First-principles data

Compound	Symmetry	Case	Method	Result
Au3SSe3Ta	R3m	fixed Ag3TaSSe3 cell	DFT (r2SCAN)	nearest-neighbor distance averaged over all atoms 2.467 Å; ⟨dNN⟩ (Au site, 4-fold coordination) 2.616 Å
aluminum vanadate (AlVO4)	F-43m	+2% (001) biaxial strain, out-of-plane dimension fixed	hybrid DFT (HSE06)	nearest-neighbor distance averaged over all atoms 1.714 Å; shortest V–X distance (X in the first shell) 1.701 Å; maximum first-shell bond length around vanadium 1.701 Å
C2Nb3	P4/mbm	fixed Nb3B2 cell	DFT (PBEsol)	nearest-neighbor distance averaged over all atoms 2.317 Å; average first-shell bond length around the C site 2.311 Å
NiAs-type magnesium selenide	P63/mmc	+1.5% (0001) biaxial strain, out-of-plane dimension fixed	DFT (r2SCAN)	nearest-neighbor distance averaged over all atoms 2.762 Å; shortest Mg–X distance (X in the first shell) 2.762 Å; maximum first-shell bond length around magnesium 2.762 Å
3R-gallium selenide	-	+2% [1-100] uniaxial strain, lateral dimensions fixed	HSE06+D3	nearest-neighbor distance averaged over all atoms 2.458 Å; shortest Ga–X distance (X in the first shell) 2.452 Å; maximum first-shell bond length around gallium 2.479 Å
NbSSe3W	P3m1	+1.6% (0001) biaxial strain, out-of-plane dimension fixed	r²SCAN+D3(BJ)	nearest-neighbor distance averaged over all atoms 2.532 Å; shortest Nb–X distance (X in the first shell) 2.471 Å; maximum first-shell bond length around niobium 2.602 Å
wolframite-type magnesium molybdate	-	-3.6% (001) biaxial strain, out-of-plane dimension fixed	DFT (r2SCAN)	nearest-neighbor distance averaged over all atoms 1.835 Å; shortest O–X distance (X in the first shell) 1.764 Å; maximum first-shell bond length around oxygen 2.128 Å
w-indium nitride	-	+4.5% [1-100]/[0001] shear strain	DFT (PBEsol)	nearest-neighbor distance averaged over all atoms 2.154 Å; shortest N–X distance (X in the first shell) 2.153 Å; maximum first-shell bond length around nitrogen 2.167 Å
LiMn3S4F2	P-3m1	+2% uniaxial strain along [11-20], other dimensions held	r²SCAN+rVV10	nearest-neighbor distance averaged over all atoms 2.310 Å; shortest S–X distance (X in the first shell) 2.349 Å; maximum first-shell bond length around sulfur 2.597 Å
ILi6O5Sb	F-43m	fixed Li6PO5I cell	DFT (r2SCAN)	nearest-neighbor distance averaged over all atoms 1.963 Å; ⟨dNN⟩ (Sb site, 4-fold coordination) 1.856 Å
Au3Pt2	R-3m	+2% (0001) biaxial strain, out-of-plane dimension fixed	DFT (r2SCAN)	nearest-neighbor distance averaged over all atoms 2.881 Å; shortest Au–X distance (X in the first shell) 2.878 Å; maximum first-shell bond length around gold 2.951 Å
manganese monogermanide (MnGe)	P6/mmm	fixed MnSn cell	DFT (r2SCAN)	nearest-neighbor distance averaged over all atoms 2.710 Å; ⟨dNN⟩ (Ge site, 6-fold coordination) 2.730 Å
CdSb2Sr2	Cmc21	fixed Sr2MgSb2 cell	DFT (r2SCAN)	nearest-neighbor distance averaged over all atoms 3.074 Å; ⟨dNN⟩ (Cd site, 4-fold coordination) 2.947 Å
potassium nitrate (KNO3)	R3m	+1% (10-10) biaxial strain, out-of-plane dimension fixed	DFT (r2SCAN)	nearest-neighbor distance averaged over all atoms 1.565 Å; shortest O–X distance (X in the first shell) 1.261 Å; maximum first-shell bond length around oxygen 1.262 Å
RhSnTa	F-43m	+4.5% (001) biaxial strain, out-of-plane dimension fixed	DFT (r2SCAN)	nearest-neighbor distance averaged over all atoms 2.749 Å; shortest Rh–X distance (X in the first shell) 2.749 Å; maximum first-shell bond length around rhodium 2.749 Å
CoF6Na	R-3	fixed NaIrF6 cell	DFT (r2SCAN)	nearest-neighbor distance averaged over all atoms 1.824 Å; ⟨dNN⟩ (Co site, 6-fold coordination) 1.750 Å